First-principles data

ordered Ge<sub>0.5</sub>Si<sub>0.5</sub>O<sub>2</sub>(100) surface (P-42<sub>1</sub>m, no. 113), 8.5 Å thin film
functional: optB88-vdW
remark: doubtful: it includes the strain energy of another functional's geometry
surface energy: 1.28 J/m^2

TaSiAs (P4/nmm, no. 129), Nb atom occupying a Ta lattice site (NbTa), sublattice concentration 1/8
functional: r2SCAN meta-GGA
DOS near E<sub>F</sub> (about ±0.4 eV): 0.227 states/eV per atom

YMn6Sn5Ge (P-6m2)
functional: DFT (PBE)
ΔH<sub>f</sub>: -0.15 eV per atom

Ir3Te5Se (Cm)
functional: r2SCAN meta-GGA
DOS near E<sub>F</sub> (about ±0.4 eV): 0.209 states/eV per atom
ΔH<sub>mix</sub> relative to IrTe<sub>2</sub> (C2/m) and IrSe<sub>2</sub> (C2/m): -4.956 meV/atom